Simulation summary

SnFe3Ge2 in P-6m2, spins alternating (0001) planes / GGA-PBEsol / net spin moment 0.00 Bohr magnetons per atom
Ti2NbVO8 in Cmm2, +1.2% uniaxial strain along [010] / GGA-PBE / net spin moment 0.17 Bohr magnetons per atom
Bi2RuFeO6 in R3, +2% biaxial strain in the (0001) plane / vdW-DF-cx / net spin moment 0.37 Bohr magnetons per atom
K5Co2FeO6 in I-42d / PBE+U / net spin moment 0.07 Bohr magnetons per atom